Calculated properties

gas-phase dissociative ionization e⁻ + TiF4(thf) → TiF4 + THF⁺ + 2 e⁻, thf: tetrahydrofuran; PBE0-D3(BJ)//ωB97X-D3(BJ) (remark: not checked against measurements); thermochemical threshold energy at 0 K: 9.72 eV
near-interfacial V_O in an amorphous HfO$_{2}$/In$_{3}$GaZn$_{2}$O$_{8}$ bilayer, both layers amorphous, 4.4 Å into the amorphous HfO2 from interface 1, at a site bonded to 3 Hf; HISS (remark: one site in one model; one charge is only metastable; the glass itself may hold the carrier; the same calculation in HSE06 missed its lab check); transition level above valence band of amorphous In3GaZn2O8 (+1/0): 3.64 eV
Mo adatom on a free-standing 1H-MoS$_{2}$ monolayer with a V_S2 column vacancy (top and bottom S of the same column missing); rev-vdW-DF2 on r2SCAN+rVV10 geometries (remark: not checked against measurements; assumes that the spin changes freely); barrier to pass through the sheet from where it lands: 2.47 eV
Ta5Ge3B (P63/mcm), r2SCAN structure; LAK + Boltzmann transport with a constant mean free path (remark: the same calculation in r2SCAN missed its lab check; a component's sign depends on the scattering that is assumed); ordinary weak-field Hall coefficient at 295 K (negative if electron-like) (field along a): -2.17 ×10⁻¹⁰ m³/C; ordinary weak-field Hall coefficient at 295 K (negative if electron-like) (field along c): 2.25 ×10⁻¹⁰ m³/C; ordinary weak-field Hall coefficient at 295 K (negative if electron-like) (averaged over directions): -0.695 ×10⁻¹⁰ m³/C
(0001)-oriented beta-Si$_{3}$N$_{4}$ with surface concentrations of 6.0 NH$_{2}$/nm2 and 6.0 NH/nm2, reaction N-H* + SiH2(NHtBu)2 → N-SiH(NHtBu)2* + H2 (first ligand exchange), 1.50 nm² cell; r2SCAN+rVV10; highest occupied level of the slab (after the step, with any gaseous product gone, relative to vacuum): -4.45 eV; lowest unoccupied level of the slab (after the step, with any gaseous product gone, relative to vacuum): -0.71 eV; change in the cell's outward dipole (after the step, with any gaseous product gone, from the surface before the step): -0.17 e Å
gas-phase DEA reaction OsOF$_{3}$ + e⁻ → OsF$_{3}$⁻ + O; r2SCAN-D4//ωB97X-D3(BJ) (remark: not checked against measurements); thermochemical threshold energy at 0 K: 3.34 eV
a single Co adatom on Pd(111); transition-state theory on r2SCAN+rVV10 with PBEsol's prefactor (remark: this method missed its lab check on barriers; the slab's magnetism may be an artefact; only a scale, as the barrier is under 3 kT); rate per path of hopping in the easiest direction (250 °C): 2.1e+11 s⁻¹; rate per path of hopping in the easiest direction (400 °C): 3.8e+11 s⁻¹
initially bare InP(110), after adsorbing 6.1 HCl per nm², reaction HCl(g) → HCl(surface, split or whole), 1.47 nm² cell; r2SCAN+rVV10 (remark: this method missed its lab check on metals; a rebuilt layer, which a real surface needn't reach); mean reaction energy (from zero up to this coverage): -1.32 eV; mean reaction energy (from 4.1 per nm² up to this coverage): -0.50 eV
Mo adatom on free-standing 1L 1H-MoSe$_{2}$ with one top-face Se atom exchanged for O; HSE06+rVV10 on r2SCAN+rVV10 geometries (remark: the same calculation in r2SCAN+rVV10 missed its lab check); binding energy (at its deepest site, against the free atom, positive if bound): 2.59 eV; energy relative to the free atom (at the transition state for passing through): -0.48 eV; energy relative to an adatom on the pristine sheet (at its deepest site): -1.57 eV; energy relative to an adatom on the pristine sheet (at the transition state for passing through): 0.53 eV
α-cristobalite SiO2(101) with 4.9 Si-H per nm², etch step (*O)3SiH + HF(g) + NH3(g) → (*O)2SiHF + *OH + NH3(g) (HF breaking the Si-O back bond, with NH3 as the proton's relay), 1.63 nm² cell; HSE06-D3(BJ)//r2SCAN+rVV10 with a ωB97M-V cluster correction (remark: not checked against measurements; a better way to the gas may need less); desorption energy of the gaseous product: 0.57 eV
Cu (No. 225), A-type step on the (111) surface, unreconstructed, one layer high; r2SCAN+rVV10 on rescaled PBEsol geometries (remark: this method missed its lab check); ratio of step energies (this one's per length to that of the B step (close-packed, with a triangular microfacet)): 1.06; step formation energy per length (extrapolated to an isolated step from terraces 5.8 to 12.4 Å wide): 129.6 meV/Å
supported Sn_5 cluster on bare c-TaN(100) with a distorted substrate, lowest form found, unreacted with the surface; PBEsol (remark: the same calculation in r2SCAN+rVV10 missed its lab check; a soft, vacancy-free slab, unlike the real crystal); binding energy per atom against isolated adatoms (positive if bound): 0.03 eV; energy to detach one atom as an isolated adatom: 0.02 eV; energy to split into adsorbed clusters of 3 and 2 atoms: 0.00 eV